First-principles data

r²SCAN run on cubic BAs finished: formation energy per atom = -0.1 eV/atom
revPBE run on HfTi2O6 (C2) finished: formation energy per atom = -3.1 eV/atom